First-principles data

crystal; symmetry; system; functional; remark; result
rhombohedral YHf2; R-3m; -; HSE06; without LO-TO splitting; highest-frequency Γ mode without LO–TO splitting 146 1/cm
rhombohedral VS2 (vanadium disulfide); R-3m; under biaxial strain of +0.8% in the (0001) plane; r²SCAN+rVV10; -; "average DOS within approximately ±0.2 eV of the Fermi level 0.325 states/eV per atom; average Fermi velocity 2.881 10⁵ m/s; DOS spin polarization near E_F 10.82 %; largest atomic spin magnetic moment 0.994 Bohr magnetons"
orthorhombic BaSr2CaSe4; Cmmm; under biaxial strain of -1.5% in the (010) plane; r2SCAN; without LO-TO splitting; highest-frequency Γ mode without LO–TO splitting 209 1/cm
wurtzite beryllia; P63mc; uniaxial strain ε = +2% along [1-100]; r2SCAN; -; "strain energy per atom 3.509 meV per atom; σ_uniaxial (tensile > 0) 8.177 GPa"